ZnSiO3 in Pnma, orthorhombic was studied in r²SCAN, where its high-frequency dielectric constant equals 3.76, its frequency of the lowest-lying optic mode at the zone centre equals 143 cm⁻¹, its top of the phonon spectrum at Γ with the LO–TO correction applied equals 898 cm⁻¹ and its average polar-mode frequency ⟨ω⟩ equals 214 cm⁻¹.
Within r²SCAN, TlInSe2 in Fd-3m, cubic is found to have a high-frequency dielectric constant of 14.28, a minimum optical vibrational frequency of 37 cm⁻¹, a top of the phonon spectrum at Γ with the LO–TO correction applied of 176 cm⁻¹, a greatest of the three principal refractive indices of 3.78 and a mean Born effective charge Z* of indium of 4.83 e.